Computed values

Si-I, interstitial W (W_i), charge +1, spin 1/2, about C3v symmetry, nucleus: Si with 4 Si at 2.36 to 2.47 Å and 1 W at 2.73 Å, 2.73 Å from the atom with the most spin, mean of 3 alike; DD-PBE0 on HSE06 geometries (remark: sensitive to the k-mesh); Voronoi atomic spin population ρ 0.063 electrons